Simulation summary

formula & space group & system & functional & remark & result \\
\hline
trigonal Sr3La3Sc3Ge2SiO18 & P3, #143 & - & r²SCAN & - & mass density 5.93 g/cm^3; energy above the lowest-energy combination of other phases 44 meV per atom; atomization energy per atom 6.38 eV/atom \\
monoclinic Pt8AlGe6As & Pm, #6 & - & OFR2 & - & net magnetic moment μ 0.00 μ_B/atom \\
Li8P2Se & Immm & - & HSE & - & calculated smallest direct band-gap energy E_g,dir 2.19 eV; calculated electronic band gap E_g with SOC included 2.19 eV; mass density 2.08 g/cm^3; energy above the lowest-energy combination of other phases 35 meV per atom \\
cubic cobalt ruthenium silicide (CoRu3Si4) & Im-3m, #229 & (211) surface plane & r²SCAN & - & E_surf 1.52 J/m^2 \\
tetragonal Fe-Co compound Fe4Co & I4/mmm, #139 & (101) surface plane & r²SCAN & - & work function 3.88 eV \\
Ca15Ti15Tc2O48 & P1 & - & r²SCAN & - & shear modulus 102 GPa; elastic modulus (E) 256 GPa \\
orthorhombic Zr2NbCo4Ge2Si2 & Immm, #71 & - & r²SCAN & - & compression modulus 179 GPa \\
tetragonal Sc-Ru-Zn-Ga compound Sc4Ru2ZnGa & P4/mmm, #123 & (112) surface plane & r²SCAN & on (112), C next to Sc, H to Ru and Sc & CH4 dissociation barrier starting from the gas-phase molecule at the r2SCAN level 0.43 eV; r²SCAN barrier height ΔE‡ for dissociating adsorbed CH4 0.57 eV; CH4 dissociation TS energy (r2SCAN) 0.43 eV \\